{"compound": "Ti4VAl2C3", "space_group": "R3m", "system": "N substituting for C (site 2 of 3), 1 in 12", "method": "r2SCAN+D3(BJ)", "D(E) averaged from about 0.4 eV below to about 0.4 eV above EF [states/eV per atom]": 0.381}
{"compound": "AgSc₆Te₂", "space_group": "P-62m", "method": "r2SCAN+SOC", "D(E) averaged from about 0.4 eV below to about 0.4 eV above EF [states/eV per atom]": 0.987}
{"compound": "RuSrGe₃", "space_group": "I4mm", "system": "copper dopant on a ruthenium site, substitution level 1/5", "method": "WC", "D(E) averaged from about 0.4 eV below to about 0.4 eV above EF [states/eV per atom]": 0.462}
{"compound": "hexagonal ZrP", "space_group": "P63/mmc", "system": "Sc substituting for Zr, 6.25% Sc", "method": "DFT-r2SCAN", "remark": "doubtful: differences from other cells or methods may come from unequal k-meshes, smearings or other settings", "D(E) averaged from about 0.4 eV below to about 0.4 eV above EF [states/eV per atom]": 0.310}